bare Mo(110) versus amorphous Si₃N₄ with surface densities of 4.3 nm⁻² NH₂ and 4.3 nm⁻² NH, initial uptake of bis(ethylbenzene)molybdenum after the inhibitor (dimethylamino)trimethylsilane (100 Pa; a layer with a one-molecule gap in each cell wherever it stays), precursor pressure of 10 Pa; transition-state theory on rev-vdW-DF2//r2SCAN+rVV10 (no better than guessing on published processes) (remark: this method missed its lab check on sticking probabilities; first steps on ideal surfaces, not a film's selectivity; one patch of a glass that a learned potential made; the slab has a lower form; this approach missed its lab check on selectivity; uptake on Mo(110) may be too high; uptake on Si3N4 is rough); base-10 logarithm of the uptake rate on Mo(110) relative to Si₃N₄ at 150 °C: 19.3; base-10 logarithm of the uptake rate on Mo(110) relative to Si₃N₄ at 250 °C: 16.9; base-10 logarithm of the uptake rate on Mo(110) relative to Si₃N₄ at 350 °C: 15.3